Formula  Space group  System  Functional  Remark  Isotropic hyperfine interaction with the ²⁹Si nucleus [MHz]  Silicon-29 dipolar hyperfine coupling constant (A∥ − A_iso)/2 [MHz]
4H-SiC  P63mc  Si on C's site next to Ti on Si's site, 4H polytype, charge +1, spin 1/2, on the quasi-cubic site of C and the quasi-cubic site of Si, about C3v symmetry, nucleus: Si with 4 C at 1.88 to 2.00 Å, 6.66 Å from the atom with the most spin  r2SCAN on HSE06 geometries  the isotropic part lacks core polarization  -17.4  -2.74
diamond cubic Si  Fd-3m  C on Si's site next to In on Si's site, charge 0, spin 1/2, about Cs symmetry, nucleus: Si with 3 Si at 2.32 to 2.34 Å and 1 In at 2.61 Å, with the most spin, mean of 2 alike  DD-PBE0 on HSE06 geometries  the cell is far too small for this state; the isotropic part lacks core polarization  -11.1  -9.13
beta-Si3N4  P63/m  Sc on Si's site, charge 0, spin 1/2, about Cs symmetry, nucleus: Si with 4 N at 1.66 to 1.77 Å, 3.61 Å from the atom with the most spin, mean of 2 alike  PBEsol on HSE06 geometries  the isotropic part lacks core polarization  3.48  -0.21
sinoite (disilicon dinitride oxide)  -  (P_Si + P_Si) complex, charge -1, spin 1/2, about C1 symmetry, nucleus: Si with 1 O at 1.63 Å and 3 N at 1.70 to 1.74 Å, 3.8 Å from the atom with the most spin  r2SCAN on HSE06 geometries  this charge is never the stable one; the isotropic part lacks core polarization  -4.27  -0.54
alpha-quartz silica  -  (Fᵢ + Zr_Si) complex, charge 0, spin 1/2, about C1 symmetry, nucleus: Si with 4 O at 1.61 to 1.63 Å, 3.53 Å from the atom with the most spin  PBEsol on HSE06 geometries  the isotropic part lacks core polarization  -0.05  -0.35
zincblende SiGe  #216  Fe_Si, an ordered alloy, charge -2, spin 2, about Td symmetry, nucleus: Si with 4 Ge at 2.39 to 2.41 Å, 7.87 Å from the atom with the most spin, mean of 12 alike  PBEsol on HSE06 geometries  a mean over unlike nuclei or directions; the isotropic part lacks core polarization  -1.25  -0.36